First-principles data

Q: What does AM05 give for the (010) surface of Cs4RhO4 (space group C2/m) (9.9 Å film) (remark: doubtful: it includes the strain energy of another functional's geometry)?
A: The surface energy σ is 0.5 J m-2.

Q: What does GGA-PBEsol give for the rhombohedral NaAcPo$_2$ (11$\bar{2}$0) surface (space group R$\bar{3}$m) (12.0 Å thick)?
A: The surface energy σ is 0.6 J m-2.

Q: What does SOGGA give for a neutral Nb-on-Rh antisite in NbRhCo2 (space group P4/mmm) (32-atom cell, from the pure elements) (remark: doubtful: it includes the strain energy of another functional's geometry)?
A: The ΔE$_f$ is 1.2 eV.

Q: What does optB88-vdW give for a neutral Zn-on-Hf antisite in HfTiIr2Co2Zn2 (space group P-4m2) (32-atom cell) (remark: doubtful: the average over energy may be far from the value at the Fermi level itself, and can even change the other way)?
A: The average DOS within approximately ±0.4 eV of the Fermi level is 0.409 states/eV per atom.

Q: What does LDA give for monoclinic WMoSTe$_2$Se (space group Pm)?
A: The theoretical band-gap energy is 0.9 eV.

Q: What does LDA+U give for the point defect Rh$_{\mathrm{Ni}}$ in rhombohedral LaNiO$_3$ (space group R$\bar{3}$c) (25% Rh-doped)?
A: The average DOS within approximately ±0.4 eV of the Fermi level is 0.417 states/eV per atom, the spin polarization around the Fermi energy is 10.43 %, the total magnetization of the cell is 4.389 μ_B and the maximum spin magnetic moment on a single atom is 1.618 μ_B.

Task: estimate the GGA-PBEsol result for the (100) surface of SrCaCr2O8 (space group I-4m2) (7.4 Å film).
Answer: CBM depth below vacuum 4.7 eV

Task: estimate the GGA-PBEsol result for a (010)-oriented film of RhCu$_5$ (about 7 Å thick, with silver in place of the outermost copper).
Answer: theoretical band-gap energy 0.0 eV

Task: estimate the r²SCAN+rVV10 result for Bi substituting for Mo (site 1 of 2) in WMoS3Se (space group Imm2) (1 in 4) (remark: doubtful).
Answer: total magnetization of the cell 0.242 μ_B and maximum spin magnetic moment on a single atom 0.128 μ_B

Q: What does r²SCAN+D3(BJ) give for a neutral vanadium antisite on the Se site (site 2 of 3) in monoclinic Mo$_3$VS$_5$Se$_3$ (space group Pm) (relative to the pure elements, supercell of 24 atoms) (remark: doubtful)?
A: The ΔE$_f$ is 2.4 eV.

Q: What does MS0 give for a (0001)-oriented film of CrAl$_3$ (about 9 Å thick, with indium in place of the outermost aluminum)?
A: The net magnetic moment μ is 0.7 Bohr magnetons per atom.

Task: estimate the GGA-PBEsol result for the (010) surface of GaAlNSb (space group Cc) (3.7 Å film).
Answer: CBM depth below vacuum 3.6 eV